At the LDA level, the (11-20) surface of ZnSiN2 (space group R-3m) (4.2 Å film) shows a calculated bandgap of 0.00 eV. At the PBE level, a (10-10)-oriented surface of trigonal intermetallic Au2CuSn3 (space group P-3m1) (3.7 Å thick layer) shows a calculated bandgap of 0.00 eV.